Simulation summary

When a neutral Sb-on-As antisite (site 2 of 4) in Ga8PAs4Sb3 in Cm (32-atom cell, from the pure elements) is calculated with DFT-LDA (remark: doubtful: it includes the strain energy of another functional's geometry), the E_form is 0.29 eV.
When CsRb₂Au₃Sb₂ (cesium rubidium gold antimonide) in R3̄m, No. 166 is calculated with DFT (PBEsol), the bulk modulus is 20 GPa.